First-principles data

DFT (r2SCAN) gives fluorine interstitial migration in CW2 in P-31m (highest saddle point for diffusion in the (001) plane, F coordinated by 6 W and 3 C) an energy ħω of the lower of the two F modes transverse to the diffusion path (frozen lattice) of 32 meV and a higher vibrational energy ħω of F perpendicular to the migration path (host atoms fixed) of 54 meV.